Calculated properties

According to PET-OMat-S (machine-learned potential), substitutional Zn on the Pd site (12-fold site) in Pd$_{5}$InSb (P4/mmm, No. 123) (1 in every 20 substituted) has a ΔE$_{sub}$ of 0.29 eV. According to r2SCAN, substitutional Te on the Si site (site 2 of 2) in α-silicon nitride (1 in every 12 substituted) has a ΔE$_{sub}$ of 8.55 eV. At the HSE06 level, substitutional Al on the In site in U$_{2}$Ni$_{2}$In (P4/mbm, No. 127) (1 in every 6 substituted) (remark: doubtful: it includes the strain energy of another functional's geometry) shows a ΔE$_{sub}$ of -0.30 eV. According to MACE-MPA-0 (machine-learned potential), substitutional Sn on the Ta site in TaNi$_{6}$Zn (P4/mmm, No. 123) (1 in every 4 substituted) has a ΔE$_{sub}$ of 1.20 eV. At the PBEsol level, substitutional Si on the Ga site in La$_{3}$Ga (P6$_{3}$/mmc, No. 194) (1 in every 6 substituted) shows a ΔE$_{sub}$ of -0.28 eV. According to HSE06, substitutional P on the S site in K$_{2}$Li$_{2}$SSe (P4mm, No. 99) (1 in every 4 substituted) has a ΔE$_{sub}$ of 3.26 eV. According to r²SCAN+rVV10, substitutional Ni on the Hg site in zinc-blende mercury telluride (1 in every 16 substituted) has a ΔE$_{sub}$ of 0.69 eV. At the LDA level, substitutional C on the O site in Sc$_{3}$SnO (Pm$\bar{3}$m, No. 221) (1 in every 8 substituted) shows a ΔE$_{sub}$ of 4.36 eV. According to r2SCAN, substitutional Si on the Al site (site 1 of 3) in Ga$_{3}$Al$_{3}$P$_{5}$Sb (P3m1, No. 156) (1 in every 9 substituted) has a ΔE$_{sub}$ of 2.14 eV. According to HSE06, substitutional P on the N site (next to 3 Hf and 3 Mo) in HfZr$_{2}$MoN$_{4}$ (P3m1, No. 156) (1 in every 16 substituted) has a ΔE$_{sub}$ of 1.14 eV. According to HSE06, substitutional Sn on the In site (site 5 of 5) in In$_{7}$GaTe$_{8}$ (C2, No. 5) (1 in every 14 substituted) has a ΔE$_{sub}$ of 1.10 eV. According to PBEsol, substitutional Rb on the Cs site in CsPbAs (Cm, No. 8) (1 in every 12 substituted) has a ΔE$_{sub}$ of 0.11 eV. According to r²SCAN+rVV10, As substituting for Ni in Ti2Ni (Fd-3m) (1 in 8) has a ΔE$_{sub}$ of -1.26 eV. According to optPBE-vdW, Al substituting for Nb (site 3 of 3) in 4H-NbSe2 (P-6m2) (1 in 12) has a ΔE$_{sub}$ of 2.11 eV. At the PET-OMat-S+D3(BJ) (machine-learned potential) level, substitutional In on the Si site in Na$_{4}$MgSi$_{2}$Se$_{6}$ (C2, No. 5) (1 in every 4 substituted) shows a ΔE$_{sub}$ of 1.12 eV. At the BEEF-vdW level, substitutional Hf on the Lu site in LuPdSn (P31m, No. 157) (1 in every 9 substituted) (remark: doubtful: it includes the strain energy of another functional's geometry) shows a ΔE$_{sub}$ of 0.92 eV. At the HSE06 level, C substituting for O in zircon-type ScVO4 (I41/amd) (1 in 24) (remark: doubtful: it includes the strain energy of another functional's geometry) shows a ΔE$_{sub}$ of 8.26 eV. According to PET-OMat-S+D3(BJ) (machine-learned potential), substitutional Ir on the Rh site in RhAsS (Pca2$_{1}$, No. 29) (1 in every 8 substituted) has a ΔE$_{sub}$ of 0.17 eV. According to PBEsol, substitutional Ge on the Al site in Ti$_{3}$Cu$_{4}$Al (Pmm2, No. 25) (1 in every 4 substituted) has a ΔE$_{sub}$ of -0.08 eV. According to SOGGA, substitutional Zn on the Si site (4-fold site) in La$_{2}$TiRh$_{4}$Si$_{3}$ (C222, No. 21) (1 in every 9 substituted) (remark: doubtful: it includes the strain energy of another functional's geometry) has a ΔE$_{sub}$ of 1.59 eV. According to HSE06, substitutional Mn on the Nb site in monoclinic fergusonite lutetium niobate (1 in every 4 substituted) (remark: doubtful: two programs disagree under PBEsol) has a ΔE$_{sub}$ of 6.54 eV. According to PET-OMat-S (machine-learned potential), substitutional Bi on the Sn site in PtCuZn$_{3}$Sn$_{2}$ (P6$_{3}$/mmc, No. 194) (1 in every 12 substituted) has a ΔE$_{sub}$ of 0.62 eV. At the PET-OMAD-S (machine-learned potential) level, In substituting for Pd in YPdAl5 (P4/mmm) (1 in 4) shows a ΔE$_{sub}$ of 3.91 eV. According to r2SCAN, substitutional Co on the Ni site in Mn$_{3}$Ni (Fmmm, No. 69) (1 in every 8 substituted) (remark: doubtful) has a ΔE$_{sub}$ of 0.17 eV. According to LDA, substitutional Ti on the In site in wurtzite indium arsenide (1 in every 18 substituted) (remark: doubtful: it includes the strain energy of another functional's geometry) has a ΔE$_{sub}$ of 0.17 eV. At the WC level, substitutional Ge on the N site (site 3 of 4) in In$_{3}$N$_{2}$P (P1, No. 1) (1 in every 8 substituted) (remark: doubtful: it includes the strain energy of another functional's geometry) shows a ΔE$_{sub}$ of 1.03 eV. At the r²SCAN+rVV10 level, substitutional Mo on the Si site in copper metasilicate (Pmma, No. 51) (1 in every 8 substituted) (remark: not the ground state; doubtful) shows a ΔE$_{sub}$ of 4.49 eV. According to r²SCAN+SOC, substitutional Mo on the Ti site (site 1 of 6) in Ti$_{2}$CN (P3m1, No. 156) (1 in every 24 substituted) (remark: doubtful: it includes the strain energy of another functional's geometry) has a ΔE$_{sub}$ of 2.65 eV. According to vdW-DF, substitutional Se on the Sb site (site 2 of 3) in Ga$_{6}$P$_{2}$AsSb$_{3}$ (P3m1, No. 156) (1 in every 9 substituted) (remark: doubtful: it includes the strain energy of another functional's geometry) has a ΔE$_{sub}$ of -0.66 eV. According to SevenNet-0 (machine-learned potential), substitutional Au on the vanadium site in B2 VRu (Pm$\bar{3}$m, No. 221) (1 in every 16 substituted) has a ΔE$_{sub}$ of 1.14 eV. At the PBEsol level, P substituting for C (next to 1 H) in ZnC4H2O4 (C2/c) (1 in 16) shows a ΔE$_{sub}$ of 1.28 eV. According to PET-MAD-S 1.6 (machine-learned potential), substitutional W on the Ti site (7-fold site) in Ti$_{2}$PdNiSi$_{4}$ (Pm, No. 6) (1 in every 8 substituted) (remark: doubtful: it relaxed to a cell whose proportions differ from the given one's by over 8%) has a ΔE$_{sub}$ of 1.98 eV.